Computed values

We ran rev-vdW-DF2 on r2SCAN+rVV10 geometries on the reaction Ge-S + H2S → Ge-SH + H-S of one molecule with one Ge-S bond in glassy GeS₂ (at a typical Ge–S–Ge linkage of 98°, breaking bond 2.21 Å, target Ge bonded to 4 S, leaving S to 2 Ge) (remark: not checked against measurements; a learned potential made the glass) and found that its pre-reactive complex energy relative to the separated reactants (free molecule and empty glass) is 0.30 eV. When the reaction Si-OH + H2S → Si-SH + H2O of one molecule with one Si-OH bond in amorphous SiO2 with one OH group to six Si (modelled as Si36O75H6) (at one 1.62 Å bond picked as typical, with the attacked Si bonded to 4 O, and the leaving O to 1 H and 1 Si at an angle of 114° to the bond) is calculated with rev-vdW-DF2 on r2SCAN+rVV10 geometries (remark: not checked against measurements; the glass is a bond-switching model), the pre-reactive complex energy relative to the separated reactants (free molecule and empty glass) is -0.47 eV. When the reaction Si-O + H2 → Si-H + H-O of one molecule with one Si-O bond in amorphous SiO₂ (low density) (attack on the Si of an SiO4 unit at one 1.62 Å bond chosen for a low saddle point, leaving O shared by 2 Si with a bridging angle of 129°) is calculated with PBE0-D3(BJ) on r2SCAN+rVV10 geometries (remark: not checked against measurements; the glass is a bond-switching model), the pre-reactive complex energy relative to the separated reactants (free molecule and empty glass) is -0.12 eV. We ran r2SCAN+rVV10 on the reaction Si-O + H2S → Si-SH + H-O of one molecule with one Si-O bond in H-free amorphous silicon oxycarbide with 9 at.% C (Si₄₂C₁₀O₆₄ model) (attack on Si bonded to 3 O and 1 C, cleaving one typical 1.67 Å bond to O that bridges 2 Si at 131°) (remark: not checked against measurements; the glass is a bond-switching model) and found that its pre-reactive complex energy relative to the separated reactants (free molecule and empty glass) is -0.47 eV. When the reaction As-Se + H2 → As-H + H-Se of one molecule with one As-Se bond in amorphous As2Se3 (at one 2.67 Å bond picked for a low transition state, with the attacked As bonded to 3 Se, and the leaving Se to 2 As at an angle of 108° to the bond) is calculated with PBE0-D3(BJ) on r2SCAN+rVV10 geometries (remark: not checked against measurements; a learned potential made the glass), the pre-reactive complex energy relative to the separated reactants (free molecule and empty glass) is 0.19 eV. We ran r2SCAN+rVV10 on the reaction Al-O + H2 → Al-H + H-O of one molecule with one Al-O bond in glassy Al₂SiO₅ (for one 1.92 Å Al–O bond chosen for its low-energy transition state, attacked Al coordinated by 5 O, leaving O by 3 Al, Al–O–Al angles 124° and 127° to that bond) (remark: not checked against measurements; a learned potential made the glass; the search is unsure in glasses with a metal) and found that its pre-reactive complex energy relative to the separated reactants (free molecule and empty glass) is -0.19 eV. When the reaction Si-N + H2 → Si-H + H-N of one molecule with one Si-N bond in glassy Hf₂Si₂O₅N₂ (at one 1.68 Å bond picked as typical, with the attacked Si bonded to 2 O and 2 N, and the leaving N to 2 Si and 1 Hf at angles of 126° and 134° to the bond) is calculated with rev-vdW-DF2 on r2SCAN+rVV10 geometries (remark: not checked against measurements; a learned potential made the glass; the search is unsure in glasses with a metal), the pre-reactive complex energy relative to the separated reactants (free molecule and empty glass) is 0.91 eV. We ran r2SCAN on r2SCAN+rVV10 geometries on the reaction W-O + H2O → W-OH + H-O of one molecule with one W-O bond in amorphous WO3 (at one 1.83 Å bond picked as typical, with the attacked W bonded to 6 O, and the leaving O to 2 W at an angle of 112° to the bond) (remark: not checked against measurements; a learned potential made the glass; other bonds change too; its cells are open ones, with large voids; the search is unsure in glasses with a metal) and found that its pre-reactive complex energy relative to the separated reactants (free molecule and empty glass) is -1.15 eV. When the reaction Si-CH3 + HBr → Si-Br + CH4 of one molecule with one Si-CH3 bond in porous methylated silica glass (SiCOH) containing two CH3 groups per three Si (modeled by Si₂₇C₁₈O₄₅H₅₄) (a single 1.84 Å bond, picked for its low TS energy, between the attacked Si (bound to 3 O, 1 C) and the leaving C (bound to 3 H, 1 Si, angles to the bond 111°, 111°, 112°)) is calculated with r2SCAN on r2SCAN+rVV10 geometries (remark: not checked against measurements; the glass is a bond-switching model), the pre-reactive complex energy relative to the separated reactants (free molecule and empty glass) is -0.22 eV. We ran PBE0-D3(BJ) on r2SCAN+rVV10 geometries on the reaction Zr-O + NH3 → Zr-NH2 + H-O of one molecule with one Zr-O bond in glassy ZrSiO₄ (one typical reaction site, bond length 2.19 Å, first shell of the attacked Zr: 7 O, of the leaving O: 1 Si and 2 Zr at 102° and 105° to the bond) (remark: not checked against measurements; a learned potential made the glass; other bonds change too; the search is unsure in glasses with a metal; includes a lasting rearrangement of the glass) and found that its pre-reactive complex energy relative to the separated reactants (free molecule and empty glass) is 0.25 eV. When the reaction Ga-O + NH3 → Ga-NH2 + H-O of one molecule with one Ga-O bond in amorphous InGaZnO4 (at one 1.91 Å bond picked for a low transition state, with the attacked Ga bonded to 5 O, and the leaving O to 2 Ga and 1 In at angles of 104° and 105° to the bond) is calculated with rev-vdW-DF2 on r2SCAN+rVV10 geometries (remark: not checked against measurements; a learned potential made the glass; other bonds change too; the search is unsure in glasses with a metal), the pre-reactive complex energy relative to the separated reactants (free molecule and empty glass) is -0.61 eV. We ran rev-vdW-DF2 on r2SCAN+rVV10 geometries on the reaction Si-O + H2 → Si-H + H-O of one molecule with one Si-O bond in non-crystalline SiOₓ of composition x = 1.5 (Si₄₄O₆₆ cell) (at one 1.65 Å bond picked for a low product, with the attacked Si bonded to 2 O and 2 Si, and the leaving O to 2 Si at an angle of 153° to the bond) (remark: not checked against measurements; the glass is a bond-switching model) and found that its pre-reactive complex energy relative to the separated reactants (free molecule and empty glass) is 0.09 eV.